Simulation summary

Crystal & Space group & Case & Theory & Remark & Free-to-bound emission linewidth at room temperature (hole capture in charge state +1) [eV] \\
\hline
Y2OS2 & P21/c & vacant S site, crystallographic site 4e, x/a = 0.42, y/b = 0.22, z/c = 0.47 & r2SCAN with HSE06 band edges & further charges may be stable & 0.45 \\